DFT results

When a (101)-oriented surface of tetragonal Zr2Ni [I4/mcm, tetragonal] (8.0 Å thick layer) is calculated with r2SCAN, the density of states within about 0.2 eV of the Fermi level is 1.150 states/eV per atom. We ran PBE on a neutral Ta vacancy defect (v_Ta) (site 3 of 3) in orthorhombic Ta2NbN3 [Pmm2, orthorhombic] (24-atom simulation cell) and found that its density of states within about 0.4 eV of the Fermi level is 0.260 states/eV per atom. When Br substituting for S (Br_S) (next to 2 Mo and 1 W) in orthorhombic NbW2MoS8 [Pmm2, orthorhombic] (substitution level 1/32) is calculated with PET-OMat-S (machine-learned potential) (remark: doubtful: it includes the strain energy of another functional's geometry), the substitution energy is 1.0 eV. When orthorhombic TlTaS3 [Pnma, orthorhombic] is calculated with PBEsol, the energy of formation is -0.8 eV/atom.